Calculations on the sigma-3 asymmetric tilt grain boundary (110)/(114) with tilt axis [1-10] in fcc Cu with DFT-r2SCAN yield a closest Cu-Cu approach of 2.42 Å.